Simulation summary

## zirconium titanium tin selenide (ZrTi₂Sn₂Se₁₀) [C2/m, no. 12]
rVV10 results
volume: 25.3 Å³/atom